First-principles data

Heusler TiPd$_{2}$In (110) surface, 9.0 Å thick film
functional: r²SCAN+rVV10+SOC
remark: doubtful: it includes the strain energy of another functional's geometry
surface energy: 1.7 J/m2

1T-TiSe$_{2}$
functional: r²SCAN+D3(BJ)
density of electronic states g(E) within roughly 0.4 eV on either side of the Fermi level: 0.287 states/eV per atom

Mn$_{3}$Co$_{2}$ (C2/c)
functional: r²SCAN
density of electronic states g(E) within roughly 0.2 eV on either side of the Fermi level: 1.295 states/eV per atom
Hill-averaged shear modulus G$_{H}$: 156.0 GPa
VRH-averaged elastic modulus E: 400.1 GPa
ν$_{H}$: 0.283
longitudinal sound velocity v$_{l}$ (polycrystalline): 7.460 km s⁻¹
v$_{t}$ (polycrystal): 4.106 km s⁻¹

L11 AuCu (10$\bar{1}$0) surface, 12.2 Å thick film
functional: GGA-PBEsol
density of electronic states g(E) within roughly 0.2 eV on either side of the Fermi level: 0.307 states/eV per atom

MoRh3Al2 (P4/mmm), (110) surface, 4.0 Å film
functional: HSE
computed bandgap energy: 0.0 eV

In9SnBi2 (P4/mmm), neutral In-on-Bi antisite, 24-atom cell
functional: HSE
remark: doubtful: the cells may differ in a second way, such as a distortion that only some of them made, so their differences needn't come from the stated change
density of electronic states g(E) within roughly 0.4 eV on either side of the Fermi level: 0.414 states/eV per atom

La$_{2}$Pt$_{4}$Al$_{3}$Si (P$\bar{4}$m2), Ni$_\text{Pt}$ (site 1 of 3), 1/16 substitution
functional: PET-OMat-S (machine-learned potential)
energy of substitution: 1.3 eV

ordered Cd$_{0.125}$Zn$_{0.875}$O (P3m1), neutral V$_\text{Zn}$ (site 6 of 7), 64-site supercell, all Δμ = 0 relative to the elemental phases
functional: r²SCAN+D4
ΔE$_{f}$: 6.1 eV

V$_{3}$Mo (Cmcm)
functional: r²SCAN+D3(BJ)-ATM
volume per atom: 14 A^3/atom

Li$_{2}$TaO$_{3}$ (010) surface (C2/m), 8.8 Å thick film
functional: DFT-LDA
surface energy: 2.2 J/m2

Sc$_{2}$CoAl$_{4}$Ge$_{2}$ (100) surface (I4/mmm), 8.0 Å thick film
functional: GGA-PBEsol
surface energy: 1.6 J/m2

MgZrO$_{3}$ (11$\bar{2}$0) surface (R$\bar{3}$), 10.7 Å thick film
functional: GGA-PBEsol
ionization potential: 6.4 eV